Within ωB97M-V/SMD//B3LYP-D4, the Si-N scission intermediate (SiCN model cluster: Si(CH3)2(NH2)-NHSiH3, etching species: OH⁻, solvent: water) (3 further explicit waters, etchant at 1 mol/L, associative path; at this point: adduct) is found to have a Si-N Wiberg bond order (bond to the leaving group) of 0.74, an intrinsic atomic orbital charge on the central Si of 1.57 e, an intrinsic atomic orbital charge on the leaving N of -1.16 e and a Si-O Wiberg bond order (new bond) of 0.35.
the sixth transition state in the aqueous cleavage of the Si-N bond of Si(NHSiH3)F2-NHSiH3 (a cluster model of silicon nitride) by water (helped by H3PO4) (3 further explicit waters, etchant at 1 mol/L, associative path; at this point: Si-O breaks and 3 H transfers) was studied in ωB97M-V/SMD//B3LYP-D4, where its Si-N Wiberg bond order (bond to the leaving group) equals 0.50, its intrinsic atomic orbital charge on the central Si equals 1.92 e and its intrinsic atomic orbital charge on the leaving N equals -0.93 e.
the second intermediate in the aqueous cleavage of the Si-N bond of Si(NH2)2-NH in the ring Si(NH2)2NH(SiH2NH)2 (a cluster model of silicon nitride) by HF (3 further explicit waters, etchant at 1 mol/L, associative path; at this point: adduct) was studied in ωB97M-V/SMD//B3LYP-D4, where its Si-N Wiberg bond order (bond to the leaving group) equals 0.74, its intrinsic atomic orbital charge on the central Si equals 1.76 e, its intrinsic atomic orbital charge on the leaving N equals -1.19 e and its Si-F Wiberg bond order (new bond) equals 0.48.
the second reaction intermediate for Si–N bond cleavage by H3PO4 in the silicon nitride cluster model Si(NHSiH3)(NH2)2-NHSiH3 in aqueous solution (3 further explicit waters, etchant at 1 mol/L, associative path; at this point: adduct) was studied in ωB97M-V/SMD//B3LYP-D4, where its Si-N Wiberg bond order (bond to the leaving group) equals 0.43, its intrinsic atomic orbital charge on the central Si equals 1.74 e, its intrinsic atomic orbital charge on the leaving N equals -0.93 e and its Si-O Wiberg bond order (new bond) equals 0.66.
Within ωB97M-V/SMD//B3LYP-D4, the fifth intermediate in the aqueous cleavage of the Si-N bond of Si(NH2)F2-N(SiH3)2 (a cluster model of silicon nitride) by HF2⁻ (3 further explicit waters, etchant at 1 mol/L, associative path; at this point: adduct) is found to have a Si-N Wiberg bond order (bond to the leaving group) of 0.45, an intrinsic atomic orbital charge on the central Si of 1.90 e, an intrinsic atomic orbital charge on the leaving N of -1.10 e and a Si-O Wiberg bond order (new bond) of 0.60.
the third intermediate in the aqueous cleavage of the Si-N bond of SiF3-N(SiH3)2 (a cluster model of silicon nitride) by H2PO4⁻ (3 further explicit waters, etchant at 1 mol/L, associative path; at this point: adduct) was studied in ωB97M-V/SMD//B3LYP-D4, where its Si-N Wiberg bond order (bond to the leaving group) equals 0.62, its intrinsic atomic orbital charge on the central Si equals 1.89 e and its intrinsic atomic orbital charge on the leaving N equals -1.33 e.
the fourth transition state in the aqueous cleavage of the Si-N bond of Si(OSiH3)(NH2)2-NHSiH3 (a cluster model of silicon oxynitride) by H3PO4 (3 further explicit waters, etchant at 1 mol/L, associative path; at this point: H transfer) was studied in ωB97M-V/SMD//B3LYP-D4, where its Si-N Wiberg bond order (bond to the leaving group) equals 0.60, its intrinsic atomic orbital charge on the central Si equals 1.74 e and its intrinsic atomic orbital charge on the leaving N equals -1.09 e.
the first transition state in the aqueous cleavage of the Si-N bond of Si(NH2)3-N(SiH3)2 (a cluster model of silicon nitride) by water (helped by HF) (3 further explicit waters, etchant at 1 mol/L, associative path; at this point: Si-O forms) was studied in ωB97M-V/SMD//B3LYP-D4, where its Si-N Wiberg bond order (bond to the leaving group) equals 0.75, its intrinsic atomic orbital charge on the central Si equals 1.73 e, its intrinsic atomic orbital charge on the leaving N equals -1.33 e and its Si-O Wiberg bond order (forming bond) equals 0.11.